Computed values

HSE06 run on sinoite (disilicon dinitride oxide), O antisite on the N site next to a C atom occupying a N lattice site (ON–CN), charge +1, spin 1/2, about C1 symmetry, nucleus: O with 3 Si at 1.76 to 1.80 Å, part of the defect, 2.8 Å from the atom with the most spin finished: Fermi contact hyperfine coupling a_iso of ¹⁷O = 1.79 MHz, axial component of the ¹⁷O hyperfine tensor, (A∥ − A_iso)/2 = 0.17 MHz, oxygen-17 quadrupole coupling constant (QCC) = 6.40 MHz, η = 0.07, integrated spin magnetization in the atom's Voronoi volume = 0.000 electrons, local p-channel spin population (PAW-sphere projection) = -0.001 electrons
r2SCAN on HSE06 geometries run on HfZrO4 (space group Pc), W on Hf's site next to a vacancy of Hf, polar orthorhombic phase, Hf and Zr in alternate (001) planes, charge -1, spin 1/2, about C1 symmetry, nucleus: O with 2 Zr at 2.15 to 2.28 Å, 2 Hf at 2.17 to 2.25 Å and 1 O at 2.23 Å, 2.23 Å from the atom with the most spin (remark: this charge is never the stable one; in a test radical the isotropic part was over 25% off the all-electron value) finished: Fermi contact hyperfine coupling a_iso of ¹⁷O = -52.3 MHz, axial component of the ¹⁷O hyperfine tensor, (A∥ − A_iso)/2 = -28.1 MHz
PBEsol on HSE06 geometries run on alpha-alumina (space group R3̄c, #167), vanadium atom occupying an Al lattice site, charge -1, spin 3/2, about C3 symmetry, nucleus: O with 3 Al at 1.81 to 1.96 Å and 1 V at 2.08 Å, 2.08 Å from the atom with the most spin, mean of 3 alike finished: Fermi contact hyperfine coupling a_iso of ¹⁷O = 0.97 MHz, axial component of the ¹⁷O hyperfine tensor, (A∥ − A_iso)/2 = 0.75 MHz, oxygen-17 quadrupole coupling constant (QCC) = 2.28 MHz, integrated spin magnetization in the atom's Voronoi volume = 0.040 electrons
r2SCAN on HSE06 geometries run on monoclinic zirconia, Pt atom occupying a Zr lattice site (PtZr), charge +2, spin 1, about C1 symmetry, nucleus: O with 1 Pt at 1.95 Å and 3 Zr at 2.27 to 2.65 Å, 3.02 Å from the atom with the most spin (remark: a lower, rearranged state exists; in a test radical the isotropic part was over 25% off the all-electron value) finished: Fermi contact hyperfine coupling a_iso of ¹⁷O = -16.0 MHz, axial component of the ¹⁷O hyperfine tensor, (A∥ − A_iso)/2 = -17.9 MHz
HSE06 run on β-Ga2O3 (space group C2/m), Be on Ga's site next to Fe on Ga's site, charge -1, spin 5/2, on the Ga site with 4 O at a mean 1.84 Å and the Ga site with 6 O at a mean 2.00 Å, about C1 symmetry, nucleus: O with 1 Be at 1.69 Å, 1 Fe at 1.91 Å and 1 Ga at 1.93 Å, 1.91 Å from the atom with the most spin finished: Fermi contact hyperfine coupling a_iso of ¹⁷O = -12.7 MHz, axial component of the ¹⁷O hyperfine tensor, (A∥ − A_iso)/2 = -2.54 MHz, oxygen-17 quadrupole coupling constant (QCC) = 3.45 MHz, η = 0.53, integrated spin magnetization in the atom's Voronoi volume = 0.197 electrons, integrated s spin density inside the atomic PAW sphere = 0.008 electrons
HSE06 run on cubic yttrium oxide (space group Ia3̄, #206), N atom occupying an O lattice site next to a Hf atom occupying an Y lattice site (NO–HfY), charge +1, spin 1/2, on the Y site with 6 O at a mean 2.28 Å, about C1 symmetry, nucleus: O with 1 Hf at 2.11 Å and 3 Y at 2.36 to 2.38 Å, 2.77 Å from the atom with the most spin finished: Fermi contact hyperfine coupling a_iso of ¹⁷O = -18.0 MHz, axial component of the ¹⁷O hyperfine tensor, (A∥ − A_iso)/2 = -8.32 MHz, oxygen-17 quadrupole coupling constant (QCC) = 1.08 MHz, η = 0.31, integrated spin magnetization in the atom's Voronoi volume = 0.048 electrons, integrated s spin density inside the atomic PAW sphere = 0.002 electrons
DD-PBE0 on HSE06 geometries run on MgO (magnesium oxide), Sc atom occupying a Mg lattice site next to a Ga atom occupying a Mg lattice site (ScMg–GaMg), charge +1, spin 1/2, about C2v symmetry, nucleus: O with 4 Mg at 2.02 to 2.14 Å and 1 Sc at 2.10 Å, 2.36 Å from the atom with the most spin, mean of 2 alike (remark: this charge is never the stable one) finished: Fermi contact hyperfine coupling a_iso of ¹⁷O = -130 MHz, axial component of the ¹⁷O hyperfine tensor, (A∥ − A_iso)/2 = -13.7 MHz, oxygen-17 quadrupole coupling constant (QCC) = 0.36 MHz, integrated spin magnetization in the atom's Voronoi volume = 0.098 electrons
PBEsol on HSE06 geometries run on ZrSiO₄ (zirconium silicate) (space group I4₁/amd, #141), O-site vacancy next to a N atom occupying an O lattice site (VO–NO), charge +2, spin 1/2, about Cs symmetry, nucleus: O with 1 Si at 1.63 Å and 2 Zr at 2.13 to 2.31 Å, 2.72 Å from the atom with the most spin, mean of 2 alike finished: Fermi contact hyperfine coupling a_iso of ¹⁷O = -10.9 MHz, axial component of the ¹⁷O hyperfine tensor, (A∥ − A_iso)/2 = -6.81 MHz, oxygen-17 quadrupole coupling constant (QCC) = -2.36 MHz, integrated spin magnetization in the atom's Voronoi volume = 0.042 electrons
DD-PBE0 on HSE06 geometries run on monoclinic hafnium oxide (space group P2₁/c, #14), Zr atom occupying a Hf lattice site next to a Ta atom occupying a Hf lattice site (ZrHf–TaHf), charge 0, spin 1/2, about C1 symmetry, nucleus: O with 1 Ta at 2.01 Å and 2 Hf at 2.08 to 2.13 Å, 2.01 Å from the atom with the most spin finished: Fermi contact hyperfine coupling a_iso of ¹⁷O = 4.28 MHz, axial component of the ¹⁷O hyperfine tensor, (A∥ − A_iso)/2 = -2.93 MHz, oxygen-17 quadrupole coupling constant (QCC) = -1.47 MHz, integrated spin magnetization in the atom's Voronoi volume = 0.028 electrons
DD-PBE0 on HSE06 geometries run on alpha-quartz silica (space group P3₂21, #154), Sn atom occupying a Si lattice site next to a S atom occupying an O lattice site (SnSi–SO), charge -1, spin 1/2, about C1 symmetry, nucleus: O with 2 Si at 1.60 to 1.62 Å, 4.34 Å from the atom with the most spin finished: Fermi contact hyperfine coupling a_iso of ¹⁷O = -4.76 MHz, axial component of the ¹⁷O hyperfine tensor, (A∥ − A_iso)/2 = -1.12 MHz, oxygen-17 quadrupole coupling constant (QCC) = -4.62 MHz, integrated spin magnetization in the atom's Voronoi volume = 0.006 electrons
DD-PBE0 on HSE06 geometries run on rutile (titanium dioxide), Os atom occupying a Ti lattice site (OsTi), charge +3, spin 1/2, about D2h symmetry, nucleus: O with 3 Ti at 1.91 to 1.97 Å, 5.45 Å from the atom with the most spin, mean of 4 alike finished: Fermi contact hyperfine coupling a_iso of ¹⁷O = -2.20 MHz, axial component of the ¹⁷O hyperfine tensor, (A∥ − A_iso)/2 = -0.14 MHz, oxygen-17 quadrupole coupling constant (QCC) = 1.41 MHz, integrated spin magnetization in the atom's Voronoi volume = 0.001 electrons
HSE06 run on ZnO (zinc oxide), In atom occupying a Zn lattice site next to a Cu atom occupying a Zn lattice site (InZn–CuZn), charge +1, spin 1/2, about C1 symmetry, nucleus: O with 2 Zn at 1.99 Å, 1 In at 2.03 Å and 1 Cu at 2.14 Å, 2.14 Å from the atom with the most spin (remark: rough, as it's sensitive to the k-mesh) finished: Fermi contact hyperfine coupling a_iso of ¹⁷O = 0.61 MHz, axial component of the ¹⁷O hyperfine tensor, (A∥ − A_iso)/2 = -1.31 MHz
PBEsol on HSE06 geometries run on hexagonal germanium dioxide, Hf atom occupying a Ge lattice site next to an Al atom occupying a Ge lattice site (HfGe–AlGe), charge 0, spin 1/2, about C1 symmetry, nucleus: O with 1 Ge at 1.74 Å and 1 Al at 1.75 Å, 2.46 Å from the atom with the most spin (remark: HSE06, which gave the structure, may spread the hole too far) finished: Fermi contact hyperfine coupling a_iso of ¹⁷O = -16.4 MHz, axial component of the ¹⁷O hyperfine tensor, (A∥ − A_iso)/2 = -46.3 MHz, integrated spin magnetization in the atom's Voronoi volume = 0.299 electrons